DFT results

Al3IrHf3Si2 (P-62m, #189), (10-10) slab, 11.3 Å thick film / HSE06 / calculated band gap Eg: 0.00 eV